According to DFT-LDA, In2SeS in R3m, #160 has a theoretical band gap of 0.5 eV.

According to rMS-RPBEl, LaScPS in R3m, #160 has a theoretical band gap of 0.0 eV.

According to vdW-DF-cx, MgZn2F6 in P-31m, #162 (at 4 GPa) has a theoretical band gap of 4.8 eV.

According to HSE, HfInZn in P4/nmm, #129 has a theoretical band gap of 0.0 eV.

According to HSE, Zr2AlC in P63/mmc (on the lattice of Ti2AlC) has a theoretical band gap of 0.0 eV.

According to HSE, Hg2Cd2Se3Te in Pm, #6 (+1.5% biaxial strain in the (100) plane) has a theoretical band gap of 0.3 eV.

According to BEEF-vdW, PtRh3 in Pmm2, #25 (on the lattice of PtAu3) has a theoretical band gap of 0.0 eV.

According to PBEsol+SOC, Mg3Pb2HgS6 in P3m1, #156 has a theoretical band gap of 1.1 eV.

According to GGA-PBEsol, Rb2Ag2ThO4 in C2/m (on the lattice of Rb2Na2ThO4) has a theoretical band gap of 1.2 eV.

According to LC-ωPBE, Mg2ZnN2 in I4/mmm (at 4 GPa) has a theoretical band gap of 6.1 eV.

According to HSE, SrMo2Si2C in P4/mmm, #123 (+1.2% shear strain between [100] and [001]) has a theoretical band gap of 0.0 eV.

At the HSE06+D3(BJ) level, ZnN6 in P21/c (+0.5% biaxial strain in the (100) plane) shows a theoretical band gap of 4.9 eV.